First-principles data

Hf<sub>2</sub>Nb<sub>2</sub>WC<sub>5</sub> [R3m], 20% unlike-species pairs, R3m ordering by PET-OMAD-S (machine-learned potential) => V/N 11 Å3/atom
PtNi<sub>2</sub>In<sub>4</sub> [R-3m], uniaxial [0001] strain of +3% by r²SCAN => V/N 19 Å3/atom